Computed values

| crystal | space group | case | method | result |
|---|---|---|---|---|
| Ba2 Fe1 Hf1 O6 | No. 225 | - | GGA-PBEsol | net magnetic moment 0.20 μB per atom |
| Ga2 Sn1 Te1 | No. 122 | -1.5% axial strain in the [100] direction | HSE | calculated smallest direct gap 0.622 eV |